Compound	Symmetry	Theory	Remark	E_f [eV/atom]
Rb4HgP2	R-3m, #166	r2SCAN meta-GGA	-	-0.5
ScLaAgCu	F-43m, #216	DFT (PBEsol)	-	-0.1
CuGeNO	Pmmn, #59	HSE06 hybrid DFT	-	-0.2
MoNbCSn	P-3m1, #164	r2SCAN meta-GGA	-	-0.3
Ni2AuIn3	Cmmm	DFT (PBEsol)	-	-0.2
Hf3NbRu2Zn2	I4mm, #107	r2SCAN meta-GGA	-	-0.4
ZrFeNiSi2	I-4m2, #119	optPBE-vdW	-	-0.7
ordered Mg0.75Hg0.25O	C2/m, #12	MACE-MPA-0 (machine-learned potential)	-	-2.1
BaCdS2O8	R-3, #148	RPA@r2SCAN	-	-2.0
In5GaAs2P4	C2	DFT-LDA	-	-0.2
RbLuO2	P63/mmc, #194	MACE-MPA-0 (machine-learned potential)	-	-2.9
AuAgIn4	P4/mmm	optPBE-vdW	-	-0.1
NiCo2Sn2	P3m1	r2SCAN+rVV10	-	0.1
Li2Be2PAs	P4mm	DFT (PBEsol)	-	-0.5
Ag2TlBiI4Br2	P1, #1	DFT (PBEsol)	-	-0.6
ScPd5P	P4/mmm, #123	r2SCAN+D3(BJ)	-	-0.8
ScZn3GaO6	R3m, #160	DFT-LDA	doubtful: it includes the strain energy of another functional's geometry	-2.3
CaScCu2Ge2	P-3m1, #164	r2SCAN+SOC	-	-0.6
Ti2MoSi6	C222, #21	DFT (PBEsol)	-	-0.7
CaYCuZn	F-43m, #216	r2SCAN meta-GGA	-	-0.2
AgLi2LaP2	P-3m1, #164	DFT (PBEsol)	-	-0.8
ScSi	Pnma	DFT-LDA	-	-0.9
Fr2RbH3	I4/mmm, #139	LDA+SOC	-	-0.2
BaSr3AsSe2I	Pm	DFT (PBEsol)	-	-1.8
Cs2Cd2OSe2	C2/m, #12	r2SCAN meta-GGA	-	-1.2
ordered Cd0.2Zn0.8Te	I-4m2, #119	mBEEF	doubtful: it includes the strain energy of another functional's geometry	-0.5
Ag2SiSe3	Cmc21, #36	DFT (PBEsol)	-	-0.2
B4P3Sb	P3m1	MACE-MPA-0 (machine-learned potential)	-	-0.1
Ga2InB2P5	Cm, #8	HSE06 hybrid DFT	-	-0.2
CdBe7S5Se3	P3m1	r2SCAN meta-GGA	-	-1.0
BaAuZn2Ga	Imm2	HSE06 hybrid DFT	doubtful: it includes the strain energy of another functional's geometry	-0.4
In2Al2Te3S3	Cm, #8	HSE06+D3(BJ)	-	-0.6